Q: What does optB88-vdW//rev-vdW-DF2 give for the reaction hfac* + H2O2* → Hhfac* + OOH* on Ir(111) (Hhfac: hexafluoroacetylacetone (enol), hfac: hexafluoroacetylacetonate) (remark: the same calculation in rev-vdW-DF2 missed its lab check; a lower minimum lies just before the saddle; the top lies below the separated reactants or products)?
A: The activation barrier from the separately adsorbed reactants is -0.13 eV.

Task: estimate the r2SCAN+rVV10//rev-vdW-DF2 result for the reaction SiN(CH3)2* + H* → HN(CH3)2* + Si* on Si-terminated TiSi(210) (axes b < c < a) (remark: the same calculation in rev-vdW-DF2 missed its lab check; the saddle is only one stage's, and another may be higher; DFT didn't follow the whole path).
Answer: activation barrier from the separately adsorbed reactants 1.21 eV